Calculated properties

compound; space group; method; result
half-Heusler MgAuSn; F-43m; r2SCAN with the coupling to phonons; Sommerfeld constant γ from r2SCAN 3.07 mJ/(mol K²)
rhombohedral GePBr7; R3m; HSE; theoretical direct band gap 2.90 eV
monoclinic RbB5C; Pm; r²SCAN; magnetic moment 0.0 μ_B/atom
tetragonal YHCl; P4/nmm; r2SCAN+rVV10; "ρ 4.12 g cm⁻³; energy relative to competing phases 220 meV per atom; energy of cohesion 4.14 eV atom⁻¹; density of states at the Fermi level 0.31 per eV per atom"